Lu4S (R-3m) by MS1 → density of states N(E) averaged over approximately E_F ± 0.2 eV 1.073 states/eV per atom
TaV2Si6 (No. 21) by MACE-MPA-0 (machine-learned potential) → mean atomic volume 13.3 A^3/atom
Sr4PbS5 (I4/mmm) by DFT (LDA) → calculated band-gap energy 1.22 eV
DyWO4 (Cmmm) by hybrid DFT (HSE06) → mean atomic volume 13.1 A^3/atom